Calculated properties

Dy2CuGe6 [Amm2] / r2SCAN meta-GGA / nearest neighbours (Cu–Ge) 2.31 Å / nearest neighbours (Ge–Ge) 2.46 Å / nearest neighbours (Dy–Ge) 2.98 Å
Zr4SnC2S [No. 187] / r2SCAN meta-GGA / nearest neighbours (Zr–C) 2.32 Å / nearest neighbours (Zr–S) 2.68 Å / nearest neighbours (Zr–Sn) 3.11 Å
C10H10Cl6N2Os [No. 72] / r2SCAN+rVV10 / nearest neighbours (N–H) 1.03 Å / nearest neighbours (H–C) 1.08 Å / nearest neighbours (C–C) 1.38 Å / nearest neighbours (Os–Cl) 2.31 Å
SiC3H9Cl [No. 11] / r2SCAN+rVV10 / nearest neighbours (C–H) 1.09 Å / nearest neighbours (Si–C) 1.85 Å / nearest neighbours (Si–Cl) 2.11 Å
In3SbTe6 [No. 11] / r2SCAN+rVV10 / nearest neighbours (In–Te) 2.78 Å / nearest neighbours (Sb–Te) 2.90 Å
Ca2AgWO6 [No. 14] / r2SCAN meta-GGA / nearest neighbours (W–O) 1.91 Å / nearest neighbours (Ag–O) 2.12 Å / nearest neighbours (Ca–O) 2.32 Å
La3NiIr2Zn3 [No. 189] / r2SCAN meta-GGA / nearest neighbours (Ni–Zn) 2.56 Å / nearest neighbours (Ir–Zn) 2.94 Å / nearest neighbours (La–Ir) 2.96 Å
Li4PtSiO6 [No. 5] / r2SCAN meta-GGA / nearest neighbours (Si–O) 1.80 Å / nearest neighbours (Pt–O) 2.01 Å / nearest neighbours (Li–O) 2.02 Å
Ba2ScSnTe5 [No. 36] / r2SCAN+rVV10 / nearest neighbours (Sn–Te) 2.86 Å / nearest neighbours (Sc–Te) 2.88 Å / nearest neighbours (Ba–Te) 3.40 Å
Y3Zn4Ge4 [No. 71] / r2SCAN meta-GGA / nearest neighbours (Zn–Ge) 2.37 Å / nearest neighbours (Y–Ge) 3.10 Å / nearest neighbours (Y–Zn) 3.11 Å
TaOBrCl2 [C2/m] / r2SCAN+rVV10 / nearest neighbours (Ta–O) 1.91 Å / nearest neighbours (Ta–Cl) 2.28 Å / nearest neighbours (Ta–Br) 2.43 Å
Na3UI2Cl6 [No. 12] / r2SCAN+U / nearest neighbours (U–Cl) 2.54 Å / nearest neighbours (Na–I) 2.99 Å
Ni3CrTe4 [No. 215] / r2SCAN meta-GGA / nearest neighbours (Ni–Te) 2.50 Å / nearest neighbours (Cr–Te) 2.58 Å
Ra2CdB6O12 [No. 148] / r2SCAN meta-GGA / nearest neighbours (B–O) 1.32 Å / nearest neighbours (Cd–O) 2.32 Å / nearest neighbours (Ra–O) 2.85 Å
Y4Pd3Ge [Pmm2] / r2SCAN meta-GGA / nearest neighbours (Pd–Ge) 2.79 Å / nearest neighbours (Pd–Pd) 2.82 Å / nearest neighbours (Y–Pd) 2.95 Å / nearest neighbours (Y–Ge) 2.98 Å
Mg3Fe2O5 [No. 2] / r2SCAN+U / nearest neighbours (Mg–O) 2.08 Å / nearest neighbours (Fe–O) 2.10 Å